Simulation summary

When ZnBe2 (C2/c) is calculated with DFT-PBEsol, the formation energy is 0.13 eV/atom. We ran DFT-PBE on a neutral O vacancy (site 3 of 3) in GeSi2O6 (C2) (36-atom cell) and found that its computed widest gap near the Fermi level is 4.633 eV and its computed gap between filled and empty levels is 4.633 eV. We ran DFT-PBE on ordered NbAs0.5P0.5 (010) (Imm2) (5.1-Å-thick slab) and found that its surface energy is 2.47 J/m2. We ran DFT-PBEsol on zinc-blende GaN (110) (11.1-Å-thick slab) and found that its ionization potential is 5.80 eV. Experiment gives GaN (P63mc) an ionisation energy of 7.5 eV (p-type; sum of electron affinity and band gap).